| Formula | Symmetry | System | Method | Remark | Result |
|---|---|---|---|---|---|
| ruthenium monosilicide | Pm-3m | I trapped at a vacancy of Ru, I neighboring 8 Si and 6 Ru, vacancy creation included, reference states: I2(g) for added I, elemental ruthenium for removed Ru | PBEsol on rescaled r2SCAN geometries | not checked against measurements | solution energy E_sol excluding zero-point energy 8.22 eV; solution energy E_sol with r²SCAN ZPE 8.24 eV |
| BF3 adsorbed on hydroxylated monoclinic HfO2(001), with 7.6 bridging OH per nm² | - | coverage 0.95 per nm², intact | ωB97M-V//r2SCAN+rVV10 | not checked against measurements | ΔE_ads (negative means binding) -1.91 eV |
| amorphous In-Zn oxide (In:Zn = 1:3) | - | Zn atom (bonded to 4 O; 3.38 Å from the defect) at an O vacancy holding two H (charge +2; as one H on metal and a hydroxyl; the missing O was bonded to 4 Zn; nearest metals Zn at 1.9 Å, Zn at 1.9 Å, Zn at 2.1 Å, Zn at 3.2 Å and Zn at 3.4 Å) | DFT-r2SCAN | such values missed their lab check; a learned potential made the glass | C_Q (e²qQ/h) of ⁶⁷Zn -14.8 MHz; electric field gradient asymmetry parameter 0.66 |
| the gas-phase protolysis RuO(OH)F3 + H2O → RuO(OH)2F2 + HF | - | - | ωB97M-V//ωB97X-D3(BJ) | this method missed its lab check on transition metals' reaction enthalpies | enthalpy change of the reaction at 298 K -28.6 kJ mol⁻¹; reaction free energy ΔG at 100 °C and 1 bar -21.2 kJ mol⁻¹; reaction free energy ΔG at 200 °C and 1 bar -19.3 kJ mol⁻¹; reaction free energy ΔG at 300 °C and 1 bar -17.6 kJ mol⁻¹; reaction free energy ΔG at 400 °C and 1 bar -15.9 kJ mol⁻¹ |
| β-Ga2O3 | C2/m | Ca on Ga's site next to Zr on Ga's site, charge +1, spin 1/2, on the Ga site with 6 O at a mean 2.00 Å and the Ga site with 6 O at a mean 2.00 Å, about C1 symmetry, nucleus: O with 2 Ga at 1.91 to 2.07 Å and 1 Ca at 2.29 Å, with the most spin | DD-PBE0 on HSE06 geometries | - | a_iso(¹⁷O) -56.4 MHz; ¹⁷O anisotropic HFCC A_aniso (A∥ = A_iso + 2A_aniso) -127 MHz; ¹⁷O CQ -14.3 MHz; local spin population from Voronoi analysis 0.858 electrons |
| CH4 adsorption on fluorinated rutile-phase GeO2(110) (5.6 F_t and 5.6 F_br per nm²) | - | associative (non-dissociative) adsorption at 0.93 nm⁻² | r2SCAN+rVV10 | - | shortest non-bonded adsorbate C to surface F distance 3.06 Å; largest change in C-H bond length on adsorption 0.003 Å |
| nitrided SiO2 on the polar faces of 4H-SiC | - | O atom (bonded to 3 Si at 1.76 to 1.79 Å; 4.5 Å from the defect's centre; 5.4 Å into the amorphous SiO2 from the interface at the Si face (0001) of 4H-SiC) at an O vacancy (charge +2; 2.3 Å into the amorphous SiO2 from the interface at the C face (000-1) of 4H-SiC) in a stack | DFT-HSE06 | one small model of the interface | O IAO charge (ground state) -0.84 e |
| indium monoantimonide | F-43m | sheared along [11-2] on (111), cell otherwise free to relax | DFT-r2SCAN | - | modulus of rigidity at low strain 17.9 GPa |
| a single S adatom on Os(0001) | - | - | r2SCAN+rVV10 | not checked against measurements | atomic adsorption energy with respect to the isolated atom (negative means binding) -5.984 eV |
| 4H-carborundum | - | Mg on the Si site next to F in an interstitial position, 4H polytype, charge +1, C1 but nearly Cs symmetry, atom: the defect's F, with 1 C and 1 Mg as neighbours | DFT-r2SCAN | the ground state's spin is unsure | ωE (stiffest axis, all other atoms clamped) 756 1/cm; Einstein-oscillator wavenumber ν̃_E for one atom vibrating along its second-stiffest axis in an otherwise rigid lattice 219 1/cm; ν̃_E (softest axis, all other atoms fixed) 160 1/cm |
| V_O near the a-SiO2/β-Ga2O3(-201) interface | - | 2.9 Å into the β-Ga2O3 from interface 1, total charge 0, reaction: the O vacancy + H2 → 2 H on its cations | DFT-HSE06 | one path at one site in one model; not checked against measurements | Ea (forward) 0.46 eV; activation energy of the reverse reaction 1.49 eV; ΔE = E_final − E_initial -1.03 eV |
| Mg and Mo co-doped wurtzite AlN (37.5% and 12.5% of cation sites, respectively) | - | zero pressure, single Al24Mg18Mo6N48 SQS realization, lowest switching path found with all atoms free to move independently, 48 f.u. | HSE06 on r2SCAN+rVV10 geometries | an electronic state is unsure; a structure has almost no gap, so the k-mesh may be too coarse; the saddle is unconfirmed; a structure wasn't relaxed in its final electronic state | computed band gap (at the transition state) 0.53 eV |